Simulation summary

## amorphous InGaZnO_x (In/Ga/Zn molar ratio 1/1/4), Zn atom (bonded to 4 O; 3.37 Å from the defect) at an O vacancy (charge 0; the missing O was bonded to 1 Ga and 2 Zn; nearest metals Ga at 1.5 Å, Zn at 1.7 Å, Zn at 1.7 Å, Zn at 3.4 Å and Zn at 3.4 Å)
DFT (r2SCAN) results
remark: such values missed their lab check; a learned potential made the glass
⁶⁷Zn NQCC (C_Q): -18.9 MHz
EFG asymmetry parameter η: 0.83

## amorphous InGaZnO4, Zn atom (bonded to 5 O; 3.03 Å from the defect) at an O vacancy holding one H (charge -1; as H on metal; the missing O was bonded to 3 In and 1 Zn; nearest metals Zn at 1.6 Å, In at 1.9 Å, In at 2.4 Å, In at 2.4 Å and Ga at 3.5 Å)
HSE06 on r²SCAN geometries results
remark: such values missed their lab check; a learned potential made the glass; metals trap two of the electrons, and in HSE06 such forms are almost never as stable as charge +1
⁶⁷Zn NQCC (C_Q): 15.7 MHz

## amorphous In-Zn oxide (In:Zn = 1:3), Zn atom (bonded to 4 O; to 5 O without the defect; 3.38 Å from the defect) at interstitial H (charge -1; as H on metal; nearest metals Zn at 1.6 Å, Zn at 1.8 Å, In at 2.2 Å, Zn at 2.6 Å and Zn at 3.4 Å)
LAK on r²SCAN geometries results
remark: such values missed their lab check; a learned potential made the glass; usually not the lowest form at this charge; includes a lasting rearrangement of the glass
⁶⁷Zn NQCC (C_Q): -17.4 MHz

## amorphous Ga-Zn oxide (Ga:Zn = 1:1), Zn atom (bonded to 4 O; 3.96 Å from the defect) at interstitial H (charge -1; as a hydroxyl; nearest metals Zn at 2.3 Å, Ga at 2.3 Å, Ga at 2.5 Å, Ga at 3.2 Å and Zn at 3.3 Å)
HSE06 on r²SCAN geometries results
remark: such values missed their lab check; a learned potential made the glass; it may ionize in a larger cell; metals trap two of the electrons, and in HSE06 such forms are almost never as stable as charge +1; includes a lasting rearrangement of the glass
⁶⁷Zn NQCC (C_Q): 34.5 MHz

## amorphous InGaZnO_x (In/Ga/Zn molar ratio 1/1/2), Zn atom (bonded to 4 O; 2.33 Å from the defect) at interstitial H (charge -1; as H on metal; nearest metals Ga at 1.6 Å, Zn at 1.9 Å, Zn at 2.3 Å, In at 3.0 Å and Zn at 3.2 Å)
HSE06 on r²SCAN geometries results
remark: such values missed their lab check; a learned potential made the glass; usually not the lowest form at this charge; includes a lasting rearrangement of the glass
⁶⁷Zn NQCC (C_Q): 28.1 MHz

## amorphous InGaZnO_x (In/Ga/Zn molar ratio 2/2/1), Zn atom (bonded to 4 O at 1.90 to 2.02 Å), defect-free, quenched sample 5
LAK on r²SCAN geometries results
remark: such values missed their lab check; a learned potential made the glass
⁶⁷Zn NQCC (C_Q): -14.0 MHz

## amorphous InGaZnO_x (In/Ga/Zn molar ratio 5/1/3), Zn atom (bonded to 4 O; 3.88 Å from the defect) at interstitial H (charge +1; as a hydroxyl; nearest metals Zn at 2.2 Å, Ga at 2.5 Å, In at 2.7 Å, In at 2.7 Å and In at 2.7 Å)
HSE06 on r²SCAN geometries results
remark: such values missed their lab check; a learned potential made the glass; the structure isn't a minimum in HSE06
⁶⁷Zn NQCC (C_Q): 18.5 MHz

## a-InZnO (In:Zn = 1:5), Zn atom (bonded to 5 O at 2.01 to 2.33 Å), defect-free, quenched sample 2
LAK on r²SCAN geometries results
remark: such values missed their lab check; a learned potential made the glass
⁶⁷Zn NQCC (C_Q): -11.4 MHz

## amorphous InGaZnO_x (In/Ga/Zn molar ratio 1/3/6), Zn atom (bonded to 4 O; 3.12 Å from the defect) at interstitial H (charge -1; as a hydroxyl; nearest metals Zn at 2.5 Å, Ga at 2.5 Å, In at 2.6 Å, Zn at 2.6 Å and Zn at 2.9 Å)
LAK on r²SCAN geometries results
remark: such values missed their lab check; a learned potential made the glass; metals trap two of the electrons, and in HSE06 such forms are almost never as stable as charge +1; includes a lasting rearrangement of the glass
⁶⁷Zn NQCC (C_Q): -25.5 MHz

## amorphous In-Ga-Zn oxide (In:Ga:Zn = 5:1:6), Zn atom (bonded to 4 O; 3.93 Å from the defect) at an O vacancy (charge 0; the missing O was bonded to 1 In, 1 Ga and 2 Zn; nearest metals Ga at 1.5 Å, In at 2.0 Å, Zn at 2.1 Å, Zn at 2.8 Å and Zn at 2.9 Å)
HSE06 on r²SCAN geometries results
remark: such values missed their lab check; a learned potential made the glass
⁶⁷Zn NQCC (C_Q): 22.7 MHz

## amorphous InGaZnO_x (In/Ga/Zn molar ratio 2/1/3), Zn atom (bonded to 4 O; 2.31 Å from the defect) at interstitial H (charge -1; as H on metal; nearest metals Zn at 1.6 Å, Zn at 1.9 Å, Zn at 2.1 Å, Zn at 2.3 Å and Zn at 3.0 Å)
HSE06 on r²SCAN geometries results
remark: such values missed their lab check; a learned potential made the glass; usually not the lowest form at this charge
⁶⁷Zn NQCC (C_Q): -30.9 MHz

## amorphous In-Ga-Zn oxide (In:Ga:Zn = 2:1:1), Zn atom (bonded to 4 O at 1.92 to 2.01 Å), defect-free, quenched sample 3
r²SCAN with semicore states results
remark: such values missed their lab check; a learned potential made the glass
⁶⁷Zn NQCC (C_Q): 26.7 MHz

## amorphous InGaZnO_x (In/Ga/Zn molar ratio 4/1/1), Zn atom (bonded to 3 O; 3.77 Å from the defect) at interstitial H (charge +1; as a hydroxyl; nearest metals Ga at 2.4 Å, In at 2.7 Å, In at 2.7 Å, Ga at 2.9 Å and Ga at 3.1 Å)
LAK on r²SCAN geometries results
remark: such values missed their lab check; a learned potential made the glass
⁶⁷Zn NQCC (C_Q): 55.7 MHz

## a-InZnO (In:Zn = 1:2), Zn atom (bonded to 4 O at 1.95 to 2.13 Å), defect-free, quenched sample 1
r²SCAN with semicore states results
remark: such values missed their lab check; a learned potential made the glass
⁶⁷Zn NQCC (C_Q): 23.9 MHz

## a-GaZnO (Ga:Zn = 2:1), Zn atom (bonded to 4 O; 2.63 Å from the defect) at interstitial H (charge -1; as a hydroxyl; nearest metals Ga at 2.5 Å, Ga at 2.5 Å, Zn at 2.6 Å, Zn at 2.7 Å and Ga at 3.1 Å)
DFT (r2SCAN) results
remark: such values missed their lab check; a learned potential made the glass; metals trap two of the electrons, and in HSE06 such forms are almost never as stable as charge +1; includes a lasting rearrangement of the glass
⁶⁷Zn NQCC (C_Q): -14.0 MHz
EFG asymmetry parameter η: 0.87

## amorphous In-Ga-Zn oxide (In:Ga:Zn = 1:2:1), Zn atom (bonded to 4 O; 3.82 Å from the defect) at an O vacancy (charge 0; the missing O was bonded to 1 In, 2 Ga and 1 Zn; nearest metals In at 1.4 Å, Ga at 1.8 Å, Zn at 2.5 Å, Ga at 2.5 Å and Ga at 3.5 Å)
LAK on r²SCAN geometries results
remark: such values missed their lab check; a learned potential made the glass
⁶⁷Zn NQCC (C_Q): -22.3 MHz

## amorphous Ga-Zn oxide (Ga:Zn = 1:5), Zn atom (bonded to 4 O; 2.89 Å from the defect) at an O vacancy (charge +2; the missing O was bonded to 4 Zn; nearest metals Zn at 2.1 Å, Zn at 2.3 Å, Zn at 2.3 Å, Zn at 2.4 Å and Zn at 2.9 Å)
DFT (r2SCAN) results
remark: such values missed their lab check; a learned potential made the glass
⁶⁷Zn NQCC (C_Q): -20.3 MHz
EFG asymmetry parameter η: 0.27

## amorphous InGaZnO_x (In/Ga/Zn molar ratio 2/1/2), Zn atom (bonded to 4 O; 3.51 Å from the defect) at an O vacancy holding one H (charge +1; as H on metal; the missing O was bonded to 1 In, 1 Ga and 1 Zn; nearest metals Ga at 1.6 Å, Zn at 2.0 Å, In at 2.4 Å, Zn at 3.5 Å and Zn at 3.7 Å)
HSE06 on r²SCAN geometries results
remark: such values missed their lab check; a learned potential made the glass; the sign means little, as η is near 1
⁶⁷Zn NQCC (C_Q): -16.1 MHz

## amorphous InGaZnO_x (In/Ga/Zn molar ratio 4/2/3), Zn atom (bonded to 4 O; to 5 O without the defect; 2.79 Å from the defect) at interstitial H (charge -1; as H on metal; nearest metals In at 1.8 Å, Ga at 2.3 Å, Ga at 2.7 Å, Zn at 2.8 Å and Zn at 3.0 Å)
LAK on r²SCAN geometries results
remark: such values missed their lab check; a learned potential made the glass; usually not the lowest form at this charge
⁶⁷Zn NQCC (C_Q): 37.0 MHz